Computed values

At the r²SCAN level, an O atom (bonded to 2 In, 1 Ga and 1 Zn; 2.67 Å from the defect) at an O vacancy holding one H (charge -1; as H on metal; the missing O was bonded to 3 In; nearest metals In at 2.1 Å, In at 2.1 Å, In at 2.2 Å, Ga at 3.3 Å and In at 3.3 Å) in amorphous In-Ga-Zn oxide (In:Ga:Zn = 2:1:2) (remark: not checked against measurements; a learned potential made the glass; metals trap two of the electrons, and in HSE06 such forms are almost never as stable as charge +1; without the cell's charged background, about 0.2 eV higher per unit of positive charge; with the core hole its sign may differ) shows an initial-state O 1s core-level binding energy shift relative to the O average in the defect-free film of -0.20 eV and an initial-state O 1s core-level shift (CLS) from the same atom's binding energy in the pristine structure of -0.57 eV.

At the r²SCAN level, an O atom (bonded to 1 In, 2 Ga and 1 Zn; to 1 In, 1 Ga and 1 Zn without the defect; 2.29 Å from the defect) at interstitial H (charge -1; as a hydroxyl; nearest metals Ga at 2.4 Å, Zn at 2.5 Å, Ga at 2.7 Å, In at 2.9 Å and Zn at 3.0 Å) in InGaZnO4 (amorphous, low density, 5.53 g/cm³) (remark: not checked against measurements; a learned potential made the glass; metals trap two of the electrons, and in HSE06 such forms are almost never as stable as charge +1; includes a lasting rearrangement of the glass; without the cell's charged background, about 0.2 eV higher per unit of positive charge; with the core hole its sign may differ) shows an initial-state O 1s core-level binding energy shift relative to the O average in the defect-free film of -0.44 eV and an initial-state O 1s core-level shift (CLS) from the same atom's binding energy in the pristine structure of 0.00 eV.

According to HSE, V_O in amorphous Ga-Zn-O (Ga:Zn = 1:1 at. ratio) (mean over 3 sites with 2 Ga + 2 Zn around the O site) (remark: a learned potential made the glass; probably too shallow; leaves out levels buried in the valence band) has a filled KS defect level vs. CBM, q = 0 of -2.36 eV.

According to transition-state theory on RPBE//r²SCAN+rVV10, the reaction O-BCl2* + NH3 → O-BCl(NH2)* + HCl (co-reactant's ligand exchange; following O-H* + BCl3 → O-BCl2* + HCl; the grafted B is bonded to one O of the surface) on α-cristobalite SiO2(101) terminated by 4.9 non-geminal single silanol groups per nm² (1.63 nm² cell) (remark: r2SCAN+rVV10 missed its lab check on barriers; the products lie above the transition state) has a log₁₀ of the rate of crossing the barrier from the gas, per free site, in s⁻¹, at p = 1 Torr and T = 400 °C of 2.0, a log10 of the rate constant in s⁻¹ from the adsorbed state at 100 °C of 3.1, a log10 of the rate constant in s⁻¹ from the adsorbed state at 200 °C of 5.3, a log10 of the rate constant in s⁻¹ from the adsorbed state at 300 °C of 6.7 and a log10 of the rate constant in s⁻¹ from the adsorbed state at 400 °C of 7.7.

According to vdW-DF2, EtCOOH adsorbed on bare Ir(111) (coverage 0.98 per nm², intact) has a d_min(O_ads-Ir_surf) of 2.27 angstrom.

At the r²SCAN+rVV10 level, the etch step CH3F(g) → CH3 (on 1 N) + F (on 1 Al) (CH3F breaking its C-F bond) on bare AlN(10-10) (0.93 nm² cell) (remark: not checked against measurements) shows an activation energy from the adsorbed state of 0.90 eV, a transition-state energy relative to the separated reactants of -0.09 eV and a reverse activation energy of 3.71 eV.

At the HSE level, wurtzite GaN with Zn on 8.33% of the cation sites and Nb on 4.17% of the cation sites (stress-free, one quasi-random Ga42Zn4Nb2N48 cell, single domain) (remark: not checked against measurements) shows a piezoelectric constant e33 of 0.82 C/m2, a piezoelectric constant e31 of -0.39 C/m2, a piezoelectric constant e15 of -0.26 C/m2 and an e31,eff of a substrate-clamped thin film of -0.62 C/m2.

At the HSE06-D3(BJ)//r²SCAN+rVV10 level, the reaction Al* + F* + Ga(NMe2)3(g) → Al(NMe2)* + GaF(NMe2)2(g) at a top Al atom (originally bonded to 4 F and 2 O) on amorphous-state AlOF (in a rebuilt form of the surface, 1.39 nm² cell) (remark: not checked against measurements; one site of one small amorphous model) shows a ΔE of ligand uptake of -0.02 eV.